1. MgPd₅Se [P4/mmm]: PET-OMat-S (machine-learned potential) ΔEf -0.41 eV per atom
2. Al₂Se₅ [C2/m]: HSE06+D3(BJ) me* 0.25 m0
3. Sr₂AgP [R-3m]: WC me* 0.26 m0
4. Mo₃In [P4/mmm]: DFT (LDA) average volume per atom 16.5 Å3/atom
5. ScInY₂N₄ [C2/m]: vdW-DF-cx me* 0.37 m0
6. antifluorite Mg₂Si, -1.2% [001] uniaxial strain: hybrid DFT (HSE06) calculated E_gap 0.48 eV; vs measured: unstrained Mg2Si (Fm-3m): band gap = 0.78 eV (0 K)
7. BaMgCd [P-6m2], using the BaMgAg cell parameters: hybrid DFT (HSE06) (remark: without LO-TO splitting) ω_max(Γ) 210 cm⁻¹
8. beta-WB, +2.4% [010] uniaxial strain: DFT (r2SCAN) maximum first-shell bond length around boron 1.852 Å, mean strain normal to the load axis -0.799 %
9. PdNi₂Ga [P4/mmm], using the PdNi₂Al cell parameters: DFT (PBEsol) net magnetic moment μ 0.18 μ_B/atom
10. YAl [Cmcm]: HSE03 (remark: doubtful: it relaxed to a cell whose proportions differ from the given one's by over 8%) DOS within ~0.2 eV of EF 0.856 states/eV per atom, ⟨vF⟩ 3.590 10⁵ m/s
11. Co₂Ni₄In₂BC [I4/mmm]: SOGGA11 ΔEf -0.17 eV per atom
12. ZrGaInAl [Pmmm]: DFT (r2SCAN) ΔEf -0.37 eV per atom
13. InTlAl3Sb5 [Imm2]: DFT (LDA) (remark: doubtful: it includes the strain energy of another functional's geometry) ΔEf -0.05 eV per atom
14. BaHfAs₂O₈ [C2/m]: DFT (r2SCAN) maximum first-shell bond length around oxygen 1.702 Å
15. V₂MoCr [F-43m], (001) biaxial strain, ε = -1.5%: DFT (LDA) DOS within ~0.2 eV of EF 0.768 states/eV per atom, ⟨vF⟩ 5.483 10⁵ m/s, elastic strain energy 8.786 meV atom⁻¹, average in-plane stress (tensile positive) -7.310 GPa
16. LaIrPt [P-6m2]: rSCAN calculated E_gap 0.00 eV
17. AuAlS₂ [Pccm]: DFT (LDA) (remark: doubtful: it relaxed to a cell whose proportions differ from the given one's by over 8%) hole eff. mass (directional harmonic avg.) 0.274 m0, structural energy difference relative to the R-3m form 85.57 meV atom⁻¹
18. Ti₂MoAu [Fm-3m]: MACE-MPA-0 (machine-learned potential) (remark: without LO-TO splitting) ω_max(Γ) 239 cm⁻¹
19. Zn2Si2AsP3 [C2]: DFT (r2SCAN) mean interatomic distance between phosphorus and its 4 nearest neighbouring atoms 2.314 Å, mean interatomic distance between arsenic and its 4 nearest neighbouring atoms 2.392 Å
20. RuPd₂NiGe₂ [P-4m2], +1% [001] uniaxial strain: r2SCAN+rVV10 average volume per atom 14.2 Å3/atom
21. Na3TaSe4 [I-42m]: DFT (r2SCAN) highest Γ-point phonon frequency of the simulation cell 275.7 cm⁻¹
22. Sc₂ZnSi₂ [P4/mbm]: DFT (r2SCAN) ρab (phonon-limited, 300 K) 21.73 micro-ohm cm, phonon-induced electrical resistivity in the c direction at 300 K 29.18 micro-ohm cm, e-ph coupling constant 0.172, electron mean free path at 300 K 14.34 nm
23. Ga₆Se₅S [P3m1], P = 1.5 GPa: evGW@r2SCAN calculated direct band gap 2.368 eV
24. InAl₃NSb₃ [R3m]: DFT (PBEsol) ΔEf -0.08 eV per atom
25. RbIn₄I₅ [I4/m], (001) biaxial strain, ε = +0.75%: DFT (PBEsol) average volume per atom 41.8 Å3/atom
26. NbPd₆Zn [P4/mmm]: DFT (PBEsol) ΔEf -0.46 eV per atom
27. rock-salt BaO, (001) biaxial strain, ε = -2.4%: rigid-ion Morse (force field) average volume per atom 19.9 Å3/atom
28. NbRh₂Al₃ [P4/mmm], (001) biaxial strain, ε = +1%: hybrid DFT (HSE06) (remark: without LO-TO splitting) ω_max(Γ) 413 cm⁻¹
29. YbNi4Zn [F-43m]: MACE-MPA-0 (machine-learned potential) lowest ω_opt(Γ) (< 0 if imaginary) 108.7 cm⁻¹
30. Pb₃Zn₂S₄Te [R3m]: DFT (r2SCAN) ΔEf -0.56 eV per atom
31. Ga₃In₂Bi₅ [I-4m2]: DFT (r2SCAN) (remark: without LO-TO splitting) ω_max(Γ) 185 cm⁻¹
32. RbAuS2 [Pmmm]: DFT (PBEsol) ΔEf -0.58 eV per atom